1. monoclinic ZrO2, Zr-site Ir (IrZr), charge -3, atom: Zr with 7 O at 2.09 to 2.29 Å and 1 Ir at 2.68 Å, 2.7 Å from the defect: HSE06 ΔSCF on r²SCAN geometries (remark: such values missed their lab check, which had only other elements) Zr 3d core-level binding energy shift from the defect-free crystal -1.28 eV
2. ZrSiO4 (I41/amd), Al on Si's site next to a vacancy of O, charge +1, atom: Zr with 7 O at 2.02 to 2.28 Å, 2.3 Å from the defect: HSE06 ΔSCF on r²SCAN geometries (remark: such values missed their lab check, which had only other elements) Zr 3d core-level binding energy shift from the defect-free crystal 0.53 eV
3. hafnium zirconium oxide (HfZrO4) (#7), Ta–vacancy complex (TaHf–VO), polar orthorhombic phase, Hf and Zr in alternate (001) planes, charge +3, on the O site with 2 Hf at 2.13 to 2.25 Å and 2 Zr at 2.13 to 2.26 Å, atom: Zr with 6 O at 2.02 to 2.24 Å, 2.3 Å from the defect: HSE06 ΔSCF on r²SCAN geometries (remark: such values missed their lab check, which had only other elements) Zr 3d core-level binding energy shift from the defect-free crystal 0.46 eV
4. bixbyite Y2O3, F–Zr complex (FO–ZrY), charge 0, on the Y site with 6 O at 2.25 to 2.33 Å, atom: Zr with 5 O at 2.07 to 2.41 Å, part of the defect: r²SCAN ΔSCF (remark: such values missed their lab check, which had only other elements) Zr 3d BE shift referenced to the zirconium-on-yttrium defect with charge +1 -2.00 eV, initial-state term of ΔEB(Zr 3d) (reference: Zr on the Y site, defect charge +1) -1.34 eV, final-state contribution to the Zr 3d core-level shift relative to Zr on the Y site in charge state +1 -0.66 eV
5. amorphous ZrO2 film on amorphous Al2O3, Zr atom (bonded to 1 H at 2.01 Å and 7 O at 2.08 to 2.48 Å; bonded to the added H; 4.9 Å into the amorphous ZrO2 from the interface) at interstitial H (charge -1; 5.2 Å into the amorphous ZrO2 from the interface) in a stack: PBEsol ΔSCF on HSE06 geometries (remark: atoms' shifts narrowly missed their lab check; one small model of the interface; includes a wider rearrangement of the stack) Zr 3d core-level shift relative to the same atom in the defect-free structure -0.29 eV, Zr 3d core-level shift in the initial-state approximation, with respect to the same atom in the absence of the defect -0.15 eV, screening part of the defect-induced Zr 3d core-level shift (same atom, with vs. without the defect) -0.14 eV
6. orthorhombic Hf0.5Zr0.5O2(100)/amorphous SiO2 stack, Zr atom (bonded to 1 H at 2.05 Å and 6 O at 2.05 to 2.42 Å; bonded to the added H; 1.4 Å into the orthorhombic Hf0.5Zr0.5O2 from the interface) at an O vacancy with added H (charge +1; 0.4 Å into the orthorhombic Hf0.5Zr0.5O2 from the interface) in a stack: PBEsol ΔSCF on HSE06 geometries (remark: atoms' shifts narrowly missed their lab check; one small model of the interface; the alloy is an ordered stand-in; includes a wider rearrangement of the stack) Zr 3d core-level shift relative to the same atom in the defect-free structure 0.26 eV, Zr 3d core-level shift in the initial-state approximation, with respect to the same atom in the absence of the defect 0.38 eV, screening part of the defect-induced Zr 3d core-level shift (same atom, with vs. without the defect) -0.12 eV